With r2SCAN shifted to the HSE06 gap, we obtain for Cu2MgSiS4 (space group Pmn21) a refractive index along the a axis at 589 nm of 2.46, a refractive index for 589 nm light polarised parallel to the b-axis of 2.52 and a refractive index n in the crystallographic c direction at λ = 589 nm of 2.53.
With r2SCAN shifted to the HSE06 gap+SOC, we obtain for PbTe (space group Cmcm) a refractive index along the a axis at 589 nm of 4.75, a refractive index for 589 nm light polarised parallel to the b-axis of 4.60 and a refractive index n in the crystallographic c direction at λ = 589 nm of 5.03. Measurements on PbTe (Fm-3m) find a refractive index of 5.5 (infrared). Measurements on PbTe (rock salt, Fm-3m) find a refractive index of 5.7 (300 K).
Calculations on C3H9Al3NO14P3 (space group Cc) with r2SCAN+rVV10 shifted to the HSE06 gap yield a refractive index for 589 nm light polarised parallel to the b-axis of 1.53, a refractive index at 589 nm for light polarized at 15° to a of 1.55 and a n (λ = 589 nm, E at 21° to c) of 1.58.
Calculations on Mn3Cr3Nb2O16 (space group P1) with r2SCAN+U shifted to the HSE06 gap yield a n (λ = 589 nm, E at 8° to c) of 2.40, a 589 nm index of refraction with vibration direction approximately normal to (100) of 2.61 and a refractive index for 589 nm light polarised at an angle of 7° to the b-axis of 3.36.
With r2SCAN shifted to the HSE06 gap, we obtain for BaCa2F8 (space group C2/m) a refractive index at 589 nm for light polarized at 42° to a of 1.47, a refractive index for 589 nm light polarised parallel to the b-axis of 1.62 and a n (λ = 589 nm, E at 42° to c) of 2.03.
With r2SCAN shifted to the HSE06 gap, we obtain for CsRbHgF6 (space group P3m1) a refractive index perpendicular to the c axis at 589 nm of 1.94 and a refractive index n in the crystallographic c direction at λ = 589 nm of 1.82.
With r2SCAN+rVV10 shifted to the HSE06 gap, we obtain for CdSn2O2Br2 (space group C2/m) an index of refraction at 589 nm for light polarized perpendicular to the ab-plane of 2.26, a refractive index for 589 nm light polarised parallel to the b-axis of 2.36 and a refractive index along the a axis at 589 nm of 2.48.
Calculations on NiMn2O8 (space group P-3) with r2SCAN+U+rVV10 shifted to the HSE06 gap yield a refractive index perpendicular to the c axis at 589 nm of 2.89 and a refractive index n in the crystallographic c direction at λ = 589 nm of 2.85.